Computed values

crystal  system  functional  remark  result
hydroxylated monoclinic HfO2(-111), with 2.3 terminal OH and 2.3 bridging OH per nm²  reaction O-[C3H9Si]* + HfCl4 → O-HfCl3* + [C3H9Si]Cl at a full inhibitor layer of (dimethylamino)trimethylsilane (bound by SiMe3(NMe2) + H* → SiC3H9* + C2H7N; 3.1 per nm²), less one molecule per cell,, 1.31 nm² cell  r²SCAN+rVV10  not checked against measurements; the reference layer relaxed to a lower form  ETS relative to the separated reactants -1.08 eV; activation energy from the adsorbed state 1.45 eV; energy change of reaction from isolated reactants to adsorbed products -1.82 eV; reaction energy including product desorption, relative to the separated reactants -1.31 eV
amorphous SiO2 with 4.1 OH per nm²  reaction C4H11O2Si* + H2 → C4H12O2Si + H* at a full inhibitor layer of butyltrihydroxysilane (bound by Si(nBu)(OH)3 + H* → SiC4H11O2* + H2O; 2.8 per nm²), 1.45 nm² cell, gas at 10 Pa  transition-state theory on ωB97M-V//r²SCAN+rVV10  r2SCAN+rVV10 missed its lab check on layers' densities and losses; one patch of a glass that a learned potential made; the slab has a lower form  Arrhenius activation energy referenced to the adsorbed state at 250 °C 2.73 eV; common logarithm of the forward reaction rate coefficient (per second, from the adsorbed state) at 250 °C -16.0; base-10 logarithm of the reverse rate coefficient in s⁻¹ at 250 °C -4.4; activation energy from the local Arrhenius slope for gaseous product desorption at 250 °C 1.28 eV; log10 of the rate coefficient for desorption of the gaseous product in s⁻¹ at 250 °C 7.1; decadic logarithm of the reaction probability per incident molecule at 250 °C -28.6